- CaAu2 [P6/mmm], wavelength: 633, thickness: 10: PBEsol chroma C* 23, integrated solar absorptance A_sol of an optically flat surface 39 %, daylight transmittance at a film thickness of 10 nm 44 %, spectral width of the hyperbolic region 0.39 eV, polarization-dependent reflectance difference (633 nm) 42 points